Simulation summary

[optB86b-vdW] Sc-Pt-Bi compound Sc6PtBi2 (P31m), neutral Bi_i defect, 27-atom cell, from the pure elements (remark: doubtful: it includes the strain energy of another functional's geometry): ΔEf = 1.0 eV
[DFT-r2SCAN] Hf-Cu-Zn compound Hf4CuZn (P4/mcc), neutral V_Cu defect, 24-atom cell, from the pure elements: ΔEf = 1.4 eV